* amorphous In-Ga mixed oxide with a molar In-to-Ga ratio of 1:2, O atom (of those within 4 Å) whose 1s level changes most at an O vacancy (charge 0): LAK with a full core hole on r2SCAN geometries (remark: such values missed their lab check; a learned potential made the glass; some sites may ionize in a larger cell; some sites include a lasting rearrangement of the glass) shift in the centre of gravity of the O K-edge absorption with respect to the same atom in the absence of the defect, mean across 33 sites -0.05 eV, shift in the centre of gravity of the O K-edge absorption with respect to the same atom in the absence of the defect, minimum across 33 sites -0.53 eV, shift of the intensity-weighted mean energy of the oxygen K-edge absorption from the same atom's defect-free value, maximum over 33 sites 0.44 eV, O K-edge XAS centroid shift std. dev. (1σ, 33 sites) 0.24 eV, per-atom defect-induced shift of the O K-edge centroid, averaged over the 4 O sites coordinated by 3 Ga -0.05 eV, ⟨ΔE_centroid⟩ (O K-edge XAS, same atom with defect minus without, mean over the 9 sites bonded to 2 In and 1 Ga) 0.08 eV
* amorphous In-Zn oxide (In:Zn = 1:1), hydroxyl's O at interstitial H (charge +1): LAK with a full core hole on r2SCAN geometries (remark: such values missed their lab check; a learned potential made the glass; some sites aren't minima in HSE06; some sites include a lasting rearrangement of the glass) ⟨ΔE_centroid⟩ (O K-edge XAS, same atom with defect minus without, mean over the 6 sites bonded to 1 In and 2 Zn) 1.01 eV, per-atom defect-induced shift of the O K-edge centroid, averaged over the 4 O sites coordinated by 3 Zn 0.95 eV
* amorphous Ga-Zn mixed oxide with a molar Ga-to-Zn ratio of 1:2, O atom (of those within 4 Å) whose 1s level changes most at an O vacancy (charge +2): LAK with a full core hole on r2SCAN geometries (remark: such values missed their lab check; a learned potential made the glass; most sites include a lasting rearrangement of the glass) shift in the centre of gravity of the O K-edge absorption with respect to the same atom in the absence of the defect, mean across 31 sites -0.08 eV, shift in the centre of gravity of the O K-edge absorption with respect to the same atom in the absence of the defect, minimum across 31 sites -0.76 eV, shift of the intensity-weighted mean energy of the oxygen K-edge absorption from the same atom's defect-free value, maximum over 31 sites 0.50 eV, O K-edge XAS centroid shift std. dev. (1σ, 31 sites) 0.25 eV, ⟨ΔE_centroid⟩ (O K-edge XAS, same atom with defect minus without, mean over the 5 sites bonded to 2 Ga and 1 Zn) -0.09 eV, ⟨ΔE_centroid⟩ (O K-edge XAS, same atom with defect minus without, mean over the 4 sites bonded to 2 Ga and 2 Zn) -0.09 eV